{"compound": "pristine monoclinic ZrO₂(-111)", "system": "recoil ejection of O from the surface, kick 25° from the outward normal at a random open azimuth to the outermost O, which has 2 O-Zr bonds to the surface, 1.33 nm² cell at 0 K, single trajectory after a 13.18 eV recoil", "method": "r2SCAN molecular dynamics", "sphere-integrated magnetic moment on the O after 58.09 fs [μ_B]": 1.20}
{"compound": "chlorinated monoclinic HfO₂(-111) with 2.3 terminal and 6.9 bridging Cl per nm²", "system": "recoil ejection of O from the surface, individual trajectory of oxygen recoiling perpendicularly outward from 3.14 Å below the slab's highest atom, initial kinetic energy 13.65 eV, 4 O–Hf bonds to the surface, 0 K, 1.31 nm² cell", "method": "r2SCAN molecular dynamics", "sphere-integrated magnetic moment on the O after 40.7 fs [μ_B]": 0.00, "sphere-integrated magnetic moment on the O after 49.42 fs [μ_B]": 0.00, "sphere-integrated magnetic moment on the O after 57.36 fs [μ_B]": 0.00, "sphere-integrated magnetic moment on the O after 67.59 fs [μ_B]": 1.34, "sphere-integrated magnetic moment on the O after 77.73 fs [μ_B]": 1.44, "sphere-integrated magnetic moment on the O after 87.86 fs [μ_B]": 1.51}